First-principles data

r2SCAN+U run on La2MnSnO6 (space group No. 148) finished: nearest neighbours (Sn–O) = 2.06 Å, nearest neighbours (Mn–O) = 2.16 Å, nearest neighbours (La–O) = 2.36 Å
DFT (r2SCAN) run on MgRuIr2 (space group No. 123) finished: nearest neighbours (Ru–Ir) = 2.66 Å, nearest neighbours (Mg–Mg) = 2.75 Å
DFT (r2SCAN) run on MnCr2Se2S2 (space group F-43m) finished: nearest neighbours (Cr–S) = 2.43 Å, nearest neighbours (Mn–Se) = 2.44 Å, nearest neighbours (Mn–S) = 2.45 Å
r2SCAN+rVV10 run on C14N4Cl4F6 (space group No. 2) finished: nearest neighbours (C–F) = 1.33 Å, nearest neighbours (C–N) = 1.33 Å, nearest neighbours (C–C) = 1.38 Å, nearest neighbours (C–Cl) = 1.70 Å
r2SCAN+rVV10 run on C12H6O4S4 (space group No. 14) finished: nearest neighbours (C–H) = 1.08 Å, nearest neighbours (C–C) = 1.36 Å, nearest neighbours (O–S) = 1.45 Å, nearest neighbours (C–S) = 1.71 Å
r2SCAN+U run on KNiPuBr6 (space group No. 163) finished: nearest neighbours (Ni–Br) = 2.59 Å, nearest neighbours (Pu–Br) = 2.89 Å, nearest neighbours (K–Br) = 3.29 Å
r2SCAN+U run on NaNi2IO6 (space group R3) finished: nearest neighbours (I–O) = 1.89 Å, nearest neighbours (Ni–O) = 2.01 Å, nearest neighbours (Na–O) = 2.20 Å
r2SCAN+rVV10 run on C26H26O8 (space group P-1) finished: nearest neighbours (H–O) = 0.98 Å, nearest neighbours (C–H) = 1.08 Å, nearest neighbours (C–O) = 1.22 Å, nearest neighbours (C–C) = 1.39 Å
DFT (r2SCAN) run on CaMgRhGe2 (space group No. 119) finished: nearest neighbours (Ge–Ge) = 2.50 Å, nearest neighbours (Mg–Ge) = 2.58 Å, nearest neighbours (Rh–Ge) = 2.58 Å, nearest neighbours (Ca–Ge) = 3.17 Å
DFT (r2SCAN) run on FeGeSi30 (space group No. 1) finished: nearest neighbours (Fe–Si) = 2.25 Å, nearest neighbours (Si–Si) = 2.34 Å, nearest neighbours (Ge–Si) = 2.38 Å
DFT (r2SCAN) run on Ba5Nb5O14 (space group No. 10) finished: nearest neighbours (Nb–O) = 2.03 Å, nearest neighbours (Ba–O) = 2.86 Å
r2SCAN+rVV10 run on LaCeI4 (space group No. 10) finished: nearest neighbours (Ce–I) = 3.22 Å, nearest neighbours (La–I) = 3.23 Å
DFT (r2SCAN) run on Sr2Pt4SnGe3 (space group No. 115) finished: nearest neighbours (Pt–Ge) = 2.50 Å, nearest neighbours (Pt–Sn) = 2.64 Å, nearest neighbours (Sr–Pt) = 3.36 Å
r2SCAN+rVV10 run on TlCuZn2Br6 (space group No. 15) finished: nearest neighbours (Cu–Br) = 2.34 Å, nearest neighbours (Zn–Br) = 2.35 Å, nearest neighbours (Tl–Br) = 3.30 Å
r2SCAN+rVV10 run on YAuSnTe3 (space group No. 11) finished: nearest neighbours (Au–Te) = 2.74 Å, nearest neighbours (Y–Te) = 3.04 Å, nearest neighbours (Sn–Te) = 3.20 Å
DFT (r2SCAN) run on Ba3CeAl2O8 (space group No. 164) finished: nearest neighbours (Al–O) = 1.71 Å, nearest neighbours (Ce–O) = 2.24 Å, nearest neighbours (Ba–O) = 2.37 Å
DFT (r2SCAN) run on Pt3Ge (space group No. 140) finished: nearest neighbours (Pt–Ge) = 2.50 Å
DFT (r2SCAN) run on Ag5Si2S7 (space group No. 9) finished: nearest neighbours (Si–S) = 2.10 Å, nearest neighbours (Ag–S) = 2.48 Å
DFT (r2SCAN) run on FePt3Ga (space group No. 15) finished: nearest neighbours (Fe–Pt) = 2.58 Å, nearest neighbours (Pt–Ga) = 2.59 Å
DFT (r2SCAN) run on LiBa2CoH6 (space group P-3m1) finished: nearest neighbours (Co–H) = 1.78 Å, nearest neighbours (Li–H) = 1.95 Å, nearest neighbours (Ba–H) = 2.79 Å
r2SCAN+U run on Cu2ZnOsO6 (space group No. 15) finished: nearest neighbours (Os–O) = 1.81 Å, nearest neighbours (Cu–O) = 1.93 Å, nearest neighbours (Zn–O) = 2.03 Å
DFT (r2SCAN) run on Nb3MnRu4 (space group No. 47) finished: nearest neighbours (Nb–Ru) = 2.63 Å, nearest neighbours (Mn–Ru) = 2.71 Å
DFT (r2SCAN) run on Y2Fe15Al2 (space group No. 166) finished: nearest neighbours (Fe–Fe) = 2.45 Å, nearest neighbours (Al–Al) = 2.59 Å, nearest neighbours (Y–Fe) = 3.04 Å
DFT (r2SCAN) run on Ag4Zn4Al (space group No. 139) finished: nearest neighbours (Zn–Zn) = 2.70 Å, nearest neighbours (Ag–Al) = 2.74 Å